Computed values

Fe₄In₂O₉ (R3̄c) by r²SCAN+U => magnetisation with spins free to turn 0.22 T, net moment per magnetic atom with spins free to turn 0.82 μB
HoFeC2 (Cc) by r2SCAN => shear modulus 99 GPa, Young's modulus 249 GPa